Calculated properties

InPd12Cr3 (space group P4/mmm, tetragonal)
functional: DFT-r2SCAN
magnetic moment: 0.0 Bohr magnetons per atom

V2O3F3 (space group C2, monoclinic)
functional: r²SCAN+U
electron DOS effective mass: 8.2 m0
effective conduction band density of states (300 K): 5.9e+20 cm^-3
CB1–CB2 separation within the CBM spin channel: 0.03 eV
hole effective mass mh*: 10 m0
density of states effective mass of holes: 15 m0
effective density of states in the valence band at 300 K: 1.4e+21 cm^-3

Hg2KBr4 (space group P1, triclinic)
functional: r²SCAN+rVV10
mean atomic volume: 33 Å^3/atom

C8H8N8S2Zn (space group P-1, triclinic)
functional: r²SCAN+rVV10
me*: 6.00 m0